polar orthorhombic (Pca21) Hf0.5Zr0.5O2 with Y on 6.25% of the cation sites and Ta on 6.25% of the cation sites, zero pressure, one Hf14Zr14Y2Ta2O64 SQS by r2SCAN+rVV10 (remark: not checked against measurements) => cell length a 5.255 angstrom, lattice constant b 5.050 angstrom, c lattice parameter 5.073 angstrom
the reaction 13/3 AlH3(N(CH3)3)(g) + TiI4(g) → Al3Ti(s) + 4/3 AlI3(g) + 13/3 N(CH3)3(g) + 13/2 H2(g) by CCSD(T) with measured sublimation enthalpies and rev-vdW-DF2's formation energy of the solid => ΔH_rxn(298 K) -0.86 eV
the aqueous half-reaction [MnCl(H2O)5]²⁺ + e⁻ ⇌ [MnCl(H2O)5]⁺ by ωB97M-V/C-PCM//B3LYP-D4 with no outer waters and a literature proton hydration energy (remark: the same calculation in ωB97M-V/SMD missed its lab check) => standard redox potential (vs. SHE) 2.57 V
gaseous YBr, name: yttrium monobromide by ωB97X-D3(BJ) => vibrational zero-point energy 0.018 eV, harmonic wave number ν̃_harm 288 cm-1
H-saturated Ge(100)-2×1 (two H per dimer, one on each Ge), band of the antisymmetric N-C stretch of CH3 bonded to N (mixed with the skeletal bend at Ge bonded to three Ge and N; rock of CH3 bonded to N; one mode per cell) at the reacting site after the step Ge-H* + SiMe3(NMe2) → Ge-NMe2* + SiHMe3, slab model with a cell area of 1.3 nm² by rev-vdW-DF2 (remark: not checked against measurements; the product may have lower forms) => IIR per cell (E ⊥ surface) 2.8 km/mol
elementary step MoHOCl3* + * → MoOCl3* + H* on Mo(110) by rev-vdW-DF2 (remark: this method puts whole depositions too far uphill) => ΔE_rxn (species adsorbed separately) -0.55 eV
θ-TaN (P-6m2), Mg migration by the vacancy mechanism, path: the lowest for long-range travel within one plane, on Ta's site, paired with a vacancy of Ta by DFT-PBEsol (remark: not checked against measurements) => Em 3.12 eV, migration volume ΔVm = ∂Em/∂P 0.1 Å3, rate of change of the diffusion barrier with equibiaxial tensile strain in the (001) plane -39 meV/%, minimum strain derivative of the migration barrier over orientations, uniaxial stress along [100] (tensile strain positive) -47 meV/%, maximum strain derivative of the migration barrier over orientations, uniaxial stress along [100] (tensile strain positive) 44 meV/%
Ce-alloyed polar Pca2₁ HfO2 with Ce on 6.25% of cation sites, ε = +2% (biaxial), (111) film, Hf30Ce2O64 SQS supercell, uniform P reversal, spacer and polar layers trading places by DFT (LDA) (remark: not checked against measurements; another path to the same state is lower) => ΔEsw (switching barrier) 96.8 meV per formula unit
hydroxylated m-HfO2(-111) (2.3 terminal OH nm⁻², 2.3 bridging OH nm⁻²), reaction O-H* + Hf(NMe2)4 → O-Hf(NMe2)3* + HNMe2 (first ligand exchange), 1.31 nm² simulation cell by r2SCAN+rVV10 (remark: this method missed its lab check on barriers; includes a rearrangement after desorption) => overall energy barrier including desorption (largest rise from any state to a later one) 0.04 eV
gaseous AlH2(hmds), name: (bis(trimethylsilyl)amido)dihydridoaluminium by PBE0-D3(BJ)//ωB97X-D3(BJ) (remark: not checked against measurements) => adiabatic ionization energy (AIE) 7.93 eV, adiabatic EA 0.40 eV, anion vertical detachment energy 1.34 eV
amorphous SiCN:H with a hydrogen content of 39 at.% (simulation cell Si36N22C28H54), one He atom, deepest energy well in a single cell, centered 2.68 Å from the closest atom of the undisturbed matrix, with a closest contact of 2.68 Å between He and H by r2SCAN+rVV10 (remark: not checked against measurements; the glass is a bond-switching model) => incorporation energy E_inc (free-gas reference, negative means bound) -0.03 eV, zero-point energy (ZPE) contribution to the energy of solution 0.01 eV
tetragonal (P42/nmc) ZrO2 doped with 3.12 at.% C (cation basis), zero pressure, one Zr31CO64 SQS by DFT-r2SCAN (remark: not checked against measurements) => shortest edge length of the pseudo-cubic unit cell 5.097 angstrom, intermediate edge length of the pseudocubic cell 5.097 angstrom, longest pseudocubic lattice parameter 5.219 angstrom
an isolated pair of neutral Ni and Rb atoms, lowest electronic state found, head-on collision, by centre-of-mass energy by scalar-relativistic MP2 (remark: not checked against measurements; less sure, as one determinant describes the pair poorly) => classical turning point at 1 eV 1.987 angstrom
CaZrO3 perovskite, (001) film at +3% biaxial strain, space group Cc, pseudocubic axes a ≤ b, single domain at 0 K and fixed strain by r2SCAN+rVV10 with PBEsol's Born charges and ε∞ (remark: not checked against measurements; r2SCAN+rVV10 missed a lab check of how strain shifts anatase's soft mode) => out-of-plane induced polarization at 1 MV/cm (softer sense) 1.79 μC cm⁻², stored energy density at an out-of-plane field of 1 MV/cm in the softer direction 0.89 J/cm³
bare amorphous InGaZnO4, surface O atom (bonded to Ga and Zn; accepting an H bond from N; 0.2 Å below the adsorbate-free surface's top heavy atom) beside intact adsorbed SiMe3(NHSiMe3), coverage 0.86 per nm² by PBEsol ΔSCF on r2SCAN+rVV10 geometries (remark: its lab check passed, but had no case like this; one small patch, and a learned potential made the glass; a bond of the surface opens) => O 1s BE (vs. E_vac of the adsorbate-free surface, one-point calibration to experiment) 535.61 eV, binding energy offset of the oxygen 1s photoemission peak from the substrate's own peak -0.47 eV
amorphous WO3 with 4.1 OH per nm² (a model of tungsten's native oxide), tricarbonyl(trimethylenemethane)ruthenium adsorbed on a full inhibitor layer of (dimethylamino)trimethylsilane (bound by SiMe3(NMe2) + H* → SiC3H9* + C2H7N; 2.7 per nm²), less one molecule per cell,, 1.46 nm² cell by r2SCAN+rVV10 (remark: one patch of a glass that a learned potential made) => minimum H(molecule)–O(surface) distance 2.36 angstrom, precursor Ru height above the top non-hydrogen atom of the undisturbed layer 0.9 angstrom, sum of the Bader net atomic charges over the adsorbed molecule -0.01 e
bixbyite indium(III) oxide, complex formed by a substitutional gallium impurity at the indium site and interstitial oxygen, charge 0, on the In site with 6 O at 2.13 to 2.23 Å, atom: O with 1 O at 1.49 Å, 1 Ga at 1.91 Å and 1 In at 2.27 Å, part of the defect by PBEsol ΔSCF on r2SCAN geometries (remark: such values missed their lab check) => O 1s binding energy shift with respect to the pristine bulk 1.64 eV
gas-phase electron-impact dissociative ionization e + CuClBr → CuCl⁺ + Br + 2e by r2SCAN-D4//ωB97X-D3(BJ) (remark: not checked against measurements) => thermochemical threshold Eth(0 K) 12.62 eV
H interstitial near the interfaces of a HfO2/SiO2/Si(110) gate stack, 1.7 Å into the amorphous SiO2 from interface 4, the lower (110) face of Si against SiO2, bonded to 1 O at charge +1, bonded to 2 Hf at charge -1 by TASK (remark: one site in one model; its depth differs with its charge; the same calculation in HSE06 missed its lab check) => +1/-1 CTL with respect to the VBM of Si 0.54 eV
monoclinic ZrO2(-111) hydroxylated to 4.5 bridged OH groups/nm², F atom (bonded to Zr of the surface; one of 2 alike) of reacted XeF2 (split into Xe (with no bond to the surface) and 2 × F (on Zr)), adsorbed at a surface density of 0.75 × 10¹⁴ per cm² by r2SCAN ΔSCF on r2SCAN+rVV10 geometries (remark: its lab check passed, but had no case like this; other products may be lower) => F 1s BE (vs. E_vac of the adsorbate-free surface, one-point calibration to experiment) 688.24 eV
AlF adlayer on the Al/Ir-terminated IrAl(110) surface, periodic surface cell of 1.02 square nanometres by optB88-vdW//rev-vdW-DF2 (remark: not checked against measurements) => mean energy of adsorption per adsorbed species at 1.0 nm⁻² (more negative = stronger binding, zero = unbound) -3.09 eV, mean energy of adsorption per adsorbed species at 3.9 nm⁻² (more negative = stronger binding, zero = unbound) -3.03 eV, mean energy of adsorption per adsorbed species at 5.9 nm⁻² (more negative = stronger binding, zero = unbound) -3.01 eV, mean energy of adsorption per adsorbed species at 7.8 nm⁻² (more negative = stronger binding, zero = unbound) -2.93 eV, mean energy of adsorption per adsorbed species at 9.8 nm⁻² (more negative = stronger binding, zero = unbound) -2.80 eV, mean energy of adsorption per adsorbed species at 10.8 nm⁻² (more negative = stronger binding, zero = unbound) -2.69 eV
cobalt (Co) (#225), substrate-free layer, 0.4 nm thick, parallel to the (111) plane, thickness of 2 atomic planes by DFT-PBEsol => geometry-optimised interlayer separation (layers 1 and 2 from the top) 1.888 angstrom
second intermediate in the aqueous cleavage of the Si-Si bond of Si(OH)2-Si on an edge of a ten-atom cage cut from silicon and capped with H, as on a (100) face (a cluster model of silicon) by F⁻, 3 further explicit waters, etchant at 1 mol/L, associative path; at this point: with the bond broken and a new group on the center by ωB97M-V/SMD//B3LYP-D4 => intrinsic atomic orbital (IAO) charge on the Si center 1.62 e, leaving-silicon IAO charge -0.39 e, Wiberg bond order of the new Si–F bond 0.60
beta-gallium(III) oxide, complex formed by a substitutional aluminum impurity at the gallium site and the gallium vacancy, in the most stable geometry along its diffusion pathway by DFT-HSE06 (remark: depends on the cell's size; a rival form or path lies close; not checked against measurements) => defect relaxation volume in charge state -3 at EF = E_VBM 1.4 Å3, V_rel (q = -3, EF = CBM) -20.8 Å3